YRhZn4 (space group F-43m), Sc substitutional on Y (Sc_{Y}), sublattice concentration 1/4 by PBEsol+DMFT → largest long-lived d-shell local moment in the paramagnetic state 0.000 Bohr magnetons, maximum short-time (τ = 0) d-shell moment 1.120 Bohr magnetons
InAlBSb3 (space group Imm2) by LDA → calculated band gap 0.0 eV
MgNi2P2 (space group I4/mmm), Al substitutional on Ni (Al_{Ni}), sublattice concentration 1/10 by PET-OMat-S (machine-learned potential) → ΔE_sub 1.4 eV
Nb3Ge2(100) slab (space group P4/mbm), 6.8 Å thin film by r2SCAN → average nearest-neighbor distance 2.624 Å, distance between the top and bottom atomic planes of the slab 5.510 Å, shortest interatomic contact 2.599 Å
Ti3SiC(001) slab (space group Pnma), 11.8 Å thin film by PET-OMAD-S (machine-learned potential) → surface energy 2.3 J m-2
Sc3RuGa3Ge2 (space group P31m), Ti substituting for Sc, 1 in 9 by r2SCAN → a-axis lattice constant 6.642 Å, lattice constant c 4.051 Å, mean dopant–neighbour distance over the 15 closest atoms 3.090 Å, ΔV_atom/V_atom -1.120 %
CaV2O5 (space group P21/m), Se substitutional on O (Se_{O}) (next to 3 V), sublattice concentration 1/20 by PBEsol (remark: doubtful: it relaxed to a cell whose proportions differ from the given one's by over 8%) → net spin magnetization integrated over the cell 0.000 Bohr magnetons, highest spin moment of any atom 0.711 Bohr magnetons
Ti2Au3 (space group P4/nmm), (100) surface, 8.4 Å film by r2SCAN (remark: doubtful: it includes the strain energy of another functional's geometry) → surface energy 1.9 J m-2